DFT results

With r²SCAN, we obtain for O vacancy in a-InGaZnO4 (quench rate 270 K/ps) (168-atom supercell, sample 8, E_F at the CBM, referenced to ½O2) (remark: a learned potential made the glass; not checked against measurements) a ΔE_f of the most stable configuration among the sites, q = 0 of 2.45 eV.
Calculations on oxygen vacancy (V_O) in amorphous indium gallium oxide with In:Ga = 1:1 (180-atom supercell, sample 2, E_F at the CBM, referenced to ½O2) with HSE06 (remark: a learned potential made the glass; not checked against measurements; corrected for the glass's own relaxation) yield a ΔE_f of the most stable configuration among the sites, q = +2 of 2.33 eV.
Calculations on interstitial H in amorphous Ga-Zn oxide (Ga:Zn = 1:2) (156-atom sample no. 3, Fermi level at the conduction band minimum, against ½H2) with DD-PBE0 (remark: a learned potential made the glass; not checked against measurements; includes a lasting rearrangement of the glass) yield a ΔE_f of OH adjacent to two trapped electrons at its lowest-energy site (q = -1) of -0.21 eV.
With HSE06, we obtain for hydrogen interstitial defect in a-In-Ga-O, In/Ga = 1/2 (180-atom supercell, sample 5, E_F at the CBM, referenced to ½H2) (remark: a learned potential made the glass; not checked against measurements) a ΔE_f of the most stable configuration among the sites, q = +1 of -0.76 eV and an E_form at the most stable site (q = -1, hydride only for q = -1) of 0.58 eV.
Calculations on an O vacancy in amorphous In-Ga oxide (In:Ga = 1:5) (180-atom sample no. 4, Fermi level at the conduction band minimum, against ½O2) with HSE06 (relaxed in HSE06) (remark: a learned potential made the glass; not checked against measurements; corrected for the glass's own relaxation) yield a ΔE_f of the most stable configuration among the sites, q = +2 of 3.06 eV.
With HSE06 (relaxed in HSE06), we obtain for V_O defect in amorphous In2O3 (180-atom supercell, sample 6, E_F at the CBM, referenced to ½O2) (remark: a learned potential made the glass; not checked against measurements) a ΔE_f of the most stable configuration among the sites, q = 0 of 2.41 eV.
Calculations on H_i in a-In-Ga-Zn-O (In:Ga:Zn = 4:1:1) (mean over samples, Fermi level at the conduction band minimum, against ½H2) with r²SCAN (remark: a learned potential made the glass; not checked against measurements) yield a ΔE_f of the most stable configuration among the sites, q = +1 of -1.55 eV and an E_form at the most stable site (q = -1, hydride only for q = -1) of 0.92 eV.
With HSE06 (relaxed in HSE06), we obtain for V_O in amorphous In-Ga-Zn-O (In:Ga:Zn = 4:2:3 at. ratio) (168-atom supercell, sample 6, E_F at the CBM, referenced to ½O2) (remark: a learned potential made the glass; not checked against measurements) a ΔE_f of the most stable configuration among the sites, q = 0 of 2.40 eV.